Formula; Case; Theory; Remark; Result
a-InGaZnO4 (cooling rate 3 K/ps); "In atom (neighbours O at 2.16, 2.23, 2.26, 2.27 and 2.29 Å; H at 1.80 Å; nearest metal Ga at 3.17 Å; 1.8 Å from the defect) at an O vacancy holding one H (charge -1; as H on metal; the missing O was bonded to 3 In; nearest metals In at 1.6 Å, In at 2.1 Å, In at 2.2 Å, Ga at 2.9 Å and Ga at 3.5 Å)"; LAK on r²SCAN geometries; "such values missed their lab check, which had only other elements; a learned potential made the glass; metals trap two of the electrons, and in HSE06 such forms are almost never as stable as charge +1; the sign means little, as η is near 1"; "quadrupole coupling C_Q of ¹¹⁵In -169 MHz; field-gradient asymmetry η 0.95"
hydroxylated monoclinic HfO2(001), with 7.6 bridging OH per nm²; "band of the antisymmetric Hf-O stretch of O bonded to three Hf (mixed with the skeletal bend at Hf bonded to seven O; the 3rd highest in wavenumber of 3 such; one mode per cell) at the reacting site after the step O-H* + HfCl4 → O-HfCl3* + HCl, 1.1 nm² cell"; rev-vdW-DF2; "not checked against measurements; the product may have lower forms; less sure, as it couples to atoms that were held"; infrared intensity (per cell, field normal to the surface) 0.7 km/mol
a-SiO2 slab with 4.1 surface OH per nm²; "reaction C3H9OSi* + H* → C3H10OSi at a full inhibitor layer of hexamethyldisilazane (bound by SiMe3(NHSiMe3) + H* → SiC3H9* + SiC3H11N; 2.8 per nm²), A = 1.45 nm² per cell"; optB88-vdW//r²SCAN+rVV10; "r2SCAN+rVV10 missed its lab check on layers' densities and losses; a lower path may exist; an unconfirmed saddle; one patch of a glass that a learned potential made; the slab has a lower form"; activation barrier 1.46 eV